PdP2 (C2/c): theory against experiment

Density
- calculated, DFT-LDA: 5.805 g/cm³
- calculated, HSE06+D3: 5.85 g/cm³
- calculated, DFT (PBE): 5.45 g/cm³
- calculated, DFT (r2SCAN): 5.52 g/cm³
- calculated, r2SCAN+rVV10: 5.59 g/cm³
- calculated, hybrid DFT (HSE06): 5.57 g/cm³
- calculated, DFT (PBEsol): 5.676 g/cm³
- measured: 5.631 g/cm³ (monoclinic, single crystal, X-ray density, single-crystal X-ray diffraction)
- measured: 5.638 g/cm³ (x-ray)

Band gap
- calculated, GLLB-SC: 0.87 eV
- calculated, TASK: 0.68 eV
- calculated, MGGAC: 0.71 eV
- calculated, evGW0@r2SCAN: 0.56 eV
- calculated, hybrid DFT (HSE06): 1.00 eV
- calculated, EV93: 0.46 eV
- calculated, DFT (PBEsol): 0.20 eV
- calculated, DFT (PBE): 0.34 eV
- calculated, DFT-LDA: 0.27 eV
- calculated, PBEsol+DMFT: 0.75 eV
- calculated, GW (G₀W₀@r2SCAN): 0.63 eV
- calculated, PBE0: 1.50 eV
- calculated, r2SCAN+SOC: 0.55 eV
- calculated, DFT (r2SCAN): 0.56 eV
- measured: 0.65 eV